Computed values

Within r²SCAN, Br$_{6}$Na$_{3}$Sm (space group R3) (remark: 4f moments left out) is found to have a total magnetic moment per atom of 0.00 Bohr magnetons per atom.
Within r²SCAN, B$_{3}$CrMn (space group Cmcm) is found to have a K$_{0}$ of 188 GPa.
AgCuHgGeTe4 (space group I-4) was studied in r²SCAN, where its total magnetic moment per atom equals 0.00 Bohr magnetons per atom.
Within r2SCAN+rVV10, rubidium lithium scandium chloride (Rb2LiScCl6) (space group No. 225) is found to have a volume per atom of 25.0 Å³ per atom.
Ca2GeO4 (space group Pnma) was studied in HSE, where its electron complexity factor (HSE06) equals 1, its m$_{e}$* (HSE06, lightest direction) equals 0.46 m_e, its largest principal electron effective mass (HSE06) equals 0.48 m_e, its smallest HSE06-calculated vertical energy difference between the electron band and the next band near the CB edge equals 1.14 eV, its assured HSE06 conduction-band complexity factor equals 1 and its assured electron DOS mass m$_{de}$ calculated with the HSE06 hybrid functional equals 0.46 m_e.
Within r²SCAN, GaNiTa$_{4}$ (space group I422) is found to have a density of 14.62 g/cm^3, an E$_{compound}$ − E$_{competing}$ phases of 35 meV per atom, a cohesive energy of 6.80 eV/atom and a Fermi-level density of states of 0.91 per eV per atom.
CsPrSe2 (space group R-3m) was studied in an optimally tuned hybrid (remark: 4f levels left out), where its calculated bandgap energy equals 3.25 eV.
Within r2SCAN+rVV10, K$_{6}$MgO$_{4}$ (space group P6$_{3}$mc) is found to have a density of 2.69 g/cm^3, an E$_{compound}$ − E$_{competing}$ phases of -19 meV per atom and a cohesive energy of 3.27 eV/atom.
Within r²SCAN, AgCuGeTe$_{4}$Zn (space group I$\bar{4}$) is found to have a density of 5.90 g/cm^3, an E$_{compound}$ − E$_{competing}$ phases of 24 meV per atom and a cohesive energy of 2.86 eV/atom.
Within r²SCAN, Y15CrAu16 (space group Fm-3m) is found to have a volume per atom of 22.7 Å³ per atom.
The (010) surface of Y2Co5B4 (space group Fmmm) was studied in r²SCAN, where its r2SCAN-calculated oxygen adsorption energy ΔE_O equals -2.90 eV.
Within r²SCAN, the (10-13) surface of Fe3GaSi2 (space group P-3m1) (no spin) is found to have a surface energy γ of 2.29 J/m^2.